crystal  symmetry  case  method  lowest optical-branch frequency at the BZ center (negative for an imaginary mode) [cm⁻¹]
2H-WSe2  P63/mmc  +2.4% shear strain between [11-20] and [1-100]  PET-OMAD-S+D3(BJ) (machine-learned potential)  28.29